Calculated properties

formula, symmetry, system, functional, result
CsNiCl3, P63/mmc, "substitutional Cu impurity at the Ni site, 25% Cu doping", HSE, computed E_gap (HOMO-LUMO) 2.619 eV; total spin moment per cell 7 Bohr magnetons; maximum local spin moment 1.650 Bohr magnetons
In3Ga2As3Sb2, Cm, -, DFT-LDA, computed E_gap (HOMO-LUMO) 0.000 eV
half-Heusler TiNiSn, F-43m, "neutral Sn-on-Ti antisite, 24-atom cell", DFT-LDA, computed E_gap (HOMO-LUMO) 0.042 eV; computed widest DOS gap near the Fermi level E_F 0.261 eV
Sb2Se3, -, "substitutional I impurity at the Se site (site 1 of 3) in a sheet, 16.7% I doping", HSE, computed E_gap (HOMO-LUMO) 0.535 eV; total spin moment per cell 1 Bohr magnetons; maximum local spin moment 0.343 Bohr magnetons
ordered Cd0.6Hg0.4S, R3m, "neutral Cd vacancy (site 3 of 3), supercell of 30 atoms", HSE, computed E_gap (HOMO-LUMO) 0.000 eV
β-SiC, -, "substitutional Al impurity at the Si site, 1 of 16 replaced", PBE0, computed E_gap (HOMO-LUMO) 0.000 eV; maximum local spin moment 0.077 Bohr magnetons
Li3SrGaTe4, P-43m, "neutral Ga-on-Te antisite defect, supercell of 36 atoms", GGA-PBE, computed E_gap (HOMO-LUMO) 0.000 eV
ordered Mg0.5Hg0.5Se, R3m, "substitutional As impurity at the Se site (next to 1 Hg and 3 Mg), 25% As doping", BLYP, computed E_gap (HOMO-LUMO) 0.000 eV
Sb2Te3, R-3m, "neutral Sb vacancy, 35-atom cell", PBE+D3(BJ), computed E_gap (HOMO-LUMO) 0.000 eV
ordered CdSe0.5Te0.5, R3m, "substitutional P impurity at the Te site, 25% P doping", PBEsol+D3(BJ), computed E_gap (HOMO-LUMO) 0.000 eV
ordered Mg0.4Zn0.6O, Imm2, "substitutional N impurity at the O site (next to 3 Mg and 1 Zn), 10% N doping", HSE, computed E_gap (HOMO-LUMO) 2.032 eV; total spin moment per cell 1 Bohr magnetons; maximum local spin moment 0.556 Bohr magnetons
CoSbS, P213, "neutral S self-interstitial, supercell of 24 atoms", GGA-PBEsol, computed E_gap (HOMO-LUMO) 0.000 eV
ordered W0.75Mo0.25Te2, P-6m2, "substitutional As impurity at the Te site (site 1 of 4), 12.5% As doping", rev-vdW-DF2, computed E_gap (HOMO-LUMO) 0.000 eV
PbSnSSe, Pmm2, "substitutional P impurity at the S site, 25% P doping", PW91, computed E_gap (HOMO-LUMO) 0.000 eV
alpha-SrSi2, -, "substitutional Ge impurity at the Si site, 1 of 16 replaced", GGA-PBE, computed E_gap (HOMO-LUMO) 0.000 eV
InGa2AlAs4, P3m1, "substitutional Sn impurity at the Ga site (site 1 of 2), 25% Sn doping", GGA-PBEsol, computed E_gap (HOMO-LUMO) 0.000 eV